crystal & system & method & shortest S–Mo distance between the molecule and the surface (S in the molecule, Mo in the surface) [Å] & Bader charge of the adsorbate [e] \\
\hline
bare Mo(110) & ethanethiol adsorbed, 1.12 nm² cell & r2SCAN+rVV10 & 2.43 & -0.21 \\